Li4HfS4 [C2/m] by r²SCAN => electron effective mass along b 0.24 m_e, electron m* (∥ a) 2.1 m_e
monoclinic YScO2Te [P2_1/m] by r²SCAN => electron effective mass at 12° from [10−1] 0.47 m_e, electron effective mass along b 1.0 m_e, electron effective mass at 19° from [101] 1.1 m_e
triclinic C6H4N3Cl [P-1] by r2SCAN+rVV10 => electron effective mass at 9° from [1−11] 3.8 m_e, electron effective mass at 6° from [11−1] 6.9 m_e, electron effective mass at 6° from [1−1−1] 16 m_e
tetragonal CsTbTe4 [P4/nbm] by r2SCAN+rVV10 => electron effective mass in the ab plane 0.41 m_e, electron effective mass along [001] 4.3 m_e
hexagonal BaAl(BO3)F2 [P6_3/m] by r²SCAN => electron effective mass in the ab plane 0.47 m_e, electron effective mass along [001] 0.47 m_e
monoclinic CsBiMgSe3 [P2_1/m] by r2SCAN+rVV10 => electron effective mass along b 0.18 m_e, mn* at 6° to the bc-plane normal 0.92 m_e, effective mass mn* for electrons 6° away from the c axis 3.3 m_e
trigonal Ba3ZnSb2O9 [P-3m1] by r²SCAN => electron effective mass in the ab plane 0.21 m_e, electron effective mass along [001] 0.22 m_e
orthorhombic TlCuThTe3 [Cmcm] by r2SCAN+rVV10 => electron m* (∥ a) 0.38 m_e, electron effective mass along b 1.8 m_e, electron effective mass along [001] 7.6 m_e
triclinic C17H11BrN2 [P-1] by r2SCAN+rVV10 => electron effective mass at 23° from [101] 1.5 m_e, electron effective mass at 10° from [1−1−1] 4.3 m_e, electron effective mass at 16° from [01−1] 9.1 m_e
triclinic C12H14N2O6P2Zn [P-1] by r2SCAN+rVV10 => electron effective mass at 3° from [10−1] 4.0 m_e, me* (28° from [100]) 43 m_e
rhombohedral KFe(CO)3(CN)3 [R-3] by r2SCAN+rVV10 => electron effective mass in the ab plane 19 m_e
K2SrHfH8 [I-4] by r²SCAN => electron effective mass in the ab plane 0.68 m_e, electron effective mass along [001] 1.8 m_e
La5GaTe8 [I-4] by r2SCAN+rVV10 => electron effective mass in the ab plane 0.59 m_e, electron effective mass along [001] 0.88 m_e
monoclinic CsCaCuCl4 [P2_1/m] by r2SCAN+rVV10 => electron effective mass at 16° from c* 0.41 m_e, electron effective mass along b 0.44 m_e, me* (16° from [100]) 0.51 m_e
orthorhombic AgAlSnS4 [Imma] by r²SCAN => electron m* (∥ a) 0.23 m_e, electron effective mass along [001] 0.24 m_e, electron effective mass along b 0.30 m_e
triclinic MnV3Sb2(PO4)6 [P1] by r2SCAN+U => electron effective mass me* (10° off the b-axis) 36 m_e